Formula & Case & Functional & Remark & Result \\
\hline
In$_2$O$_3$ in the amorphous phase & In atom (bonded to 5 O; to 6 O without the defect; 2.34 Å from the defect) at interstitial H (charge -1; as a hydroxyl; nearest metals In at 2.3 Å, In at 2.6 Å, In at 2.7 Å, In at 2.9 Å and In at 3.0 Å) & DFT-r2SCAN & such values missed their lab check, which had only other elements; a learned potential made the glass; metals trap two of the electrons, and in HSE06 such forms are almost never as stable as charge +1; includes a lasting rearrangement of the glass; the sign means little, as η is near 1 & C_Q (e²qQ/h) of ¹¹⁵In 157 MHz; asymmetry parameter η of the electric field gradient tensor 0.90 \\
amorphous In-Ga-O with In:Ga = 1:1 & In atom (bonded to 5 O at 2.06 to 2.20 Å), melt-quench model no. 7, without defects & r2SCAN with semicore states & such values missed their lab check, which had only other elements; a learned potential made the glass & C_Q (e²qQ/h) of ¹¹⁵In 287 MHz \\
amorphous In-Ga-Zn-O (In:Ga:Zn = 10:1:1) & In atom (bonded to 6 O; to 5 O without the defect; 2.72 Å from the defect) at interstitial H (charge -1; as a hydroxyl; nearest metals Ga at 2.4 Å, In at 2.6 Å, In at 2.7 Å, In at 2.7 Å and In at 3.2 Å) & HSE06 on r2SCAN geometries & such values missed their lab check, which had only other elements; a learned potential made the glass; metals trap two of the electrons, and in HSE06 such forms are almost never as stable as charge +1; includes a lasting rearrangement of the glass & C_Q (e²qQ/h) of ¹¹⁵In 193 MHz \\
amorphous In-Zn-O with In:Zn = 5:1 & In atom (bonded to 5 O at 2.05 to 2.19 Å), melt-quench model no. 7, without defects & LAK on r2SCAN geometries & such values missed their lab check, which had only other elements; a learned potential made the glass; the sign means little, as η is near 1 & C_Q (e²qQ/h) of ¹¹⁵In 162 MHz \\
amorphous In-Ga-O with In:Ga = 2:1 & In atom (bonded to 6 O; 4.00 Å from the defect) at interstitial H (charge +1; as a hydroxyl; nearest metals In at 2.6 Å, In at 2.6 Å, In at 2.8 Å, Ga at 2.8 Å and Ga at 3.0 Å) & DFT-r2SCAN & such values missed their lab check, which had only other elements; a learned potential made the glass & C_Q (e²qQ/h) of ¹¹⁵In 157 MHz; asymmetry parameter η of the electric field gradient tensor 0.23 \\
amorphous In-Ga-Zn-O (In:Ga:Zn = 4:1:1) & In atom (with a share of the trapped electrons; neighbours O at 2.12, 2.20, 2.28 and 2.36 Å; nearest metal In at 3.16 Å; 1.87 Å from the defect) at an O vacancy holding one H (charge -1; as H on metal; the missing O was bonded to 4 In; nearest metals In at 1.9 Å, In at 1.9 Å, In at 2.2 Å, In at 2.7 Å and In at 3.9 Å) & LAK on r2SCAN geometries & such values missed their lab check, which had only other elements; a learned potential made the glass; it may ionize in a larger cell; metals trap two of the electrons, and in HSE06 such forms are almost never as stable as charge +1 & C_Q (e²qQ/h) of ¹¹⁵In -262 MHz; asymmetry parameter η of the electric field gradient tensor 0.62 \\
amorphous In-Ga-Zn-O (In:Ga:Zn = 1:1:2) & In atom (bonded to 5 O; to 6 O without the defect; 2.33 Å from the defect) at an O vacancy (charge +2; the missing O was bonded to 2 In and 2 Zn; nearest metals Zn at 2.3 Å, In at 2.3 Å, In at 2.3 Å, Zn at 2.8 Å and Zn at 3.2 Å) & HSE06 on r2SCAN geometries & such values missed their lab check, which had only other elements; a learned potential made the glass & C_Q (e²qQ/h) of ¹¹⁵In 262 MHz \\
amorphous In-Zn-O with In:Zn = 2:1 & In atom (bonded to 6 O; 3.49 Å from the defect) at an O vacancy with one H 3.3 Å away (charge -1; as H on metal; the missing O was bonded to 3 In and 1 Zn; the metals nearest to the vacant site are In at 1.8 Å, In at 1.9 Å, In at 2.0 Å, In at 3.4 Å and In at 3.5 Å) & LAK on r2SCAN geometries & such values missed their lab check, which had only other elements; a learned potential made the glass; metals trap two of the electrons, and in HSE06 such forms are almost never as stable as charge +1 & C_Q (e²qQ/h) of ¹¹⁵In 168 MHz \\
amorphous In-Ga-Zn-O (In:Ga:Zn = 3:2:1) & In atom (bonded to 5 O at 2.05 to 2.26 Å), melt-quench model no. 8, without defects & r2SCAN with semicore states & such values missed their lab check, which had only other elements; a learned potential made the glass & C_Q (e²qQ/h) of ¹¹⁵In 148 MHz \\
amorphous In-Ga-Zn-O (In:Ga:Zn = 3:1:1) & In atom (bonded to 6 O; to 5 O without the defect; 1.97 Å from the defect) at an O vacancy (charge +2; the missing O was bonded to 2 In and 2 Zn; nearest metals In at 2.0 Å, In at 2.2 Å, Zn at 2.6 Å, Zn at 2.9 Å and Zn at 3.1 Å) & HSE06 on r2SCAN geometries & such values missed their lab check, which had only other elements; a learned potential made the glass; includes a lasting rearrangement of the glass & C_Q (e²qQ/h) of ¹¹⁵In 189 MHz \\
amorphous In-Ga-Zn oxide (In:Ga:Zn = 1:3:2) & In atom (bonded to 5 O and 1 H; to 6 O without the defect; 2.03 Å from the defect) at an O vacancy holding one H (charge +1; as H on metal; the missing O was bonded to 2 In, 1 Ga and 1 Zn; nearest metals In at 2.0 Å, Zn at 2.1 Å, In at 2.4 Å, Ga at 3.0 Å and Ga at 3.3 Å) & DFT-r2SCAN & such values missed their lab check, which had only other elements; a learned potential made the glass & C_Q (e²qQ/h) of ¹¹⁵In 149 MHz; asymmetry parameter η of the electric field gradient tensor 0.47 \\
amorphous In-Ga-Zn-O (In:Ga:Zn = 2:1:3) & In atom (bonded to 6 O; 3.69 Å from the defect) at an O vacancy holding one H (charge -1; as H on metal; the missing O was bonded to 2 In and 1 Ga; nearest metals Ga at 2.0 Å, In at 2.4 Å, In at 2.4 Å, Zn at 3.1 Å and Ga at 3.1 Å) & DFT-r2SCAN & such values missed their lab check, which had only other elements; a learned potential made the glass; it may ionize in a larger cell; metals trap two of the electrons, and in HSE06 such forms are almost never as stable as charge +1; includes a lasting rearrangement of the glass & C_Q (e²qQ/h) of ¹¹⁵In 164 MHz; asymmetry parameter η of the electric field gradient tensor 0.60 \\
amorphous In-Ga-O with In:Ga = 3:1 & In atom (bonded to 6 O; 2.62 Å from the defect) at interstitial H (charge -1; as a hydroxyl; nearest metals Ga at 2.3 Å, In at 2.4 Å, Ga at 2.6 Å, In at 2.6 Å and In at 3.4 Å) & HSE06 on r2SCAN geometries & such values missed their lab check, which had only other elements; a learned potential made the glass; it may ionize in a larger cell; metals trap two of the electrons, and in HSE06 such forms are almost never as stable as charge +1 & C_Q (e²qQ/h) of ¹¹⁵In 198 MHz \\
amorphous In-Ga-O with In:Ga = 1:2 & In atom (bonded to 6 O at 2.05 to 2.62 Å), melt-quench model no. 3, without defects & LAK on r2SCAN geometries & such values missed their lab check, which had only other elements; a learned potential made the glass & C_Q (e²qQ/h) of ¹¹⁵In 397 MHz \\
amorphous In-Ga-Zn-O (In:Ga:Zn = 2:3:1) & In atom (bonded to 6 O; 3.89 Å from the defect) at an O vacancy with one H 2.9 Å away (charge -1; as H on metal; the missing O was bonded to 1 In and 2 Ga; the metals nearest to the vacant site are Ga at 1.4 Å, Ga at 1.6 Å, In at 2.2 Å, Ga at 2.8 Å and Ga at 3.5 Å) & DFT-r2SCAN & such values missed their lab check, which had only other elements; a learned potential made the glass; metals trap two of the electrons, and in HSE06 such forms are almost never as stable as charge +1; the sign means little, as η is near 1 & C_Q (e²qQ/h) of ¹¹⁵In 171 MHz; asymmetry parameter η of the electric field gradient tensor 0.94 \\